First-principles data

At the rev-vdW-DF2 level, PbO (space group Pmn2_1) ((010) biaxial strain, ε = +1.5%) shows an out-of-plane strain ε⊥ for the (010) orientation of -0.991 %. At the DFT (PBEsol) level, Ba2ScNbO6 (space group Pmm2) ((010) biaxial strain, ε = -1.2%) shows an out-of-plane strain ε⊥ for the (010) orientation of 0.781 %. According to DFT (PBEsol), Fe2CoPd2Ni3 (space group C2/m) ((010) biaxial strain, ε = +0.8%) (remark: doubtful) has an out-of-plane strain ε⊥ for the (010) orientation of -0.498 %.